Simulation summary

amorphous SiO2 with 4.1 OH per nm², band of the bend of OH bonded to Si (mixed with the motion of the slab's own bonds; the lower in wavenumber of 2 such; one mode per cell) at the reacting site before the step O-H* + SiH2I2 → O-SiH2I* + HI, 1.5 nm² cell
functional: rev-vdW-DF2
remark: such values missed their lab check in r2SCAN+rVV10; one small patch, and a learned potential made the glass; less sure, as it couples to atoms that were held
harmonic wavenumber: 817 cm-1